GGA-PBEsol run on MoNTa in P4/nmm, no. 129, Lu substituting for Ta, 1 out of 8 finished: density of electronic states g(E) within roughly 0.4 eV on either side of the Fermi level = 0.275 states/eV per atom
HSE run on Ga3Pt4SiY2 in P-4m2, no. 115, Pb substituting for Si, 1 out of 4 finished: density of electronic states g(E) within roughly 0.4 eV on either side of the Fermi level = 0.338 states/eV per atom
MS-PBEl run on AgLa2Pt3Sn4 in P-4m2, no. 115 finished: density of electronic states g(E) within roughly 0.4 eV on either side of the Fermi level = 0.440 states/eV per atom
HSE run on ZrPt3Al2 in P63/mmc, Zn substituting for Al, 1 in 12 finished: density of electronic states g(E) within roughly 0.4 eV on either side of the Fermi level = 0.308 states/eV per atom